DFT results

compound, symmetry, system, theory, remark, result
Ca2Zn4AlGa3, C222, -, DFT-PBEsol, -, density of states within about 0.2 eV of the Fermi level 0.328 states/eV per atom; shear modulus (Hill average) 37.72 GPa; Young's modulus (Hill average) 94.98 GPa; Poisson's ratio (Hill average) 0.259; longitudinal speed of sound in a polycrystal 4.723 km/s; transverse speed of sound in a polycrystal 2.693 km/s
Ni2CuAl, P4/mmm, -, DFT (LDA), -, density of states within about 0.2 eV of the Fermi level 0.246 states/eV per atom; mean Fermi velocity 4.771 10⁵ m/s
Ba2Cu2PSbF2, P4mm, on the lattice of Ba2Cu2AsSbF2, OFR2, -, density of states within about 0.2 eV of the Fermi level 0.358 states/eV per atom
Ba6InAu, I4/mmm, -, WC, -, density of states within about 0.2 eV of the Fermi level 1.046 states/eV per atom
Cr2Ir, Fd-3m, "under biaxial strain of +1% in the (001) plane, other dimensions fixed", TM, -, "density of states within about 0.2 eV of the Fermi level 0.755 states/eV per atom; energy relative to the unstrained cell 5.277 meV/atom; mean in-plane stress, positive in tension 6.807 GPa"
TiTaAl, P63/mmc, -, hybrid DFT (HSE06), -, density of states within about 0.2 eV of the Fermi level 0.215 states/eV per atom
MgPd5Sn, P4/mmm, -, HISS, -, density of states within about 0.2 eV of the Fermi level 0.334 states/eV per atom
TaTiV5Pd, Immm, -, DFT-PBEsol, -, density of states within about 0.2 eV of the Fermi level 1.442 states/eV per atom
Fe4CoPdAu2, I4/mmm, -, DFT (r2SCAN), -, density of states within about 0.2 eV of the Fermi level 0.719 states/eV per atom; spin polarisation near the Fermi level -65.81 %; largest spin moment on one atom 3.035 μB
MnMo, P4/nmm, -, PBEsol+SOC, not the ground state, "density of states within about 0.2 eV of the Fermi level 1.110 states/eV per atom; largest spin moment on one atom 1.479 μB; largest orbital moment on one atom, in size 0.005 μB"
V3W3RhGa, R3, -, optB86b-vdW, -, density of states within about 0.2 eV of the Fermi level 1.327 states/eV per atom
Cd7Al, Fm-3m, -, DFT (r2SCAN), doubtful, density of states within about 0.2 eV of the Fermi level 0.321 states/eV per atom